We ran PET-OMAD-S (machine-learned potential) on In$_6$P$_3$As$_2$Sb [P$\bar{4}$m2, No. 115] and found that its lowest optical phonon frequency at Γ (imaginary shown as negative) is 34.91 cm-1.
When CuPt-ordered InAs$_{0.5}$Sb$_{0.5}$ is calculated with PBE+D3, the lowest optical phonon frequency at Γ (imaginary shown as negative) is 34.92 cm-1.
We ran DFT (PBE) on Na3Cl2I [P-3m1] and found that its lowest optical phonon frequency at Γ (imaginary shown as negative) is 57.52 cm-1 and its ε$_∞$ (isotropic average) is 2.836.
We ran Tersoff (force field) on GeSi$_5$ [I$\bar{4}$m2, No. 119] and found that its lowest optical phonon frequency at Γ (imaginary shown as negative) is 166.9 cm-1.
We ran PET-MAD-S 1.6 (machine-learned potential) on K2WTlF6 [Fm-3m] and found that its lowest optical phonon frequency at Γ (imaginary shown as negative) is -120.3 cm-1.
When ordered Ga$_{0.5}$Al$_{0.5}$N [P3m1, No. 156] is calculated with DFT (PBEsol), the lowest optical phonon frequency at Γ (imaginary shown as negative) is 181.0 cm-1.
We ran SevenNet-0 (machine-learned potential) on an atomically thin sheet of ScSbSe$_2$Te and found that its lowest optical phonon frequency at Γ (imaginary shown as negative) is 27.05 cm-1.
We ran DFT (PBEsol) on SiC [Amm2, No. 38] (+2% biaxial strain parallel to (001)) and found that its lowest optical phonon frequency at Γ (imaginary shown as negative) is 182.1 cm-1.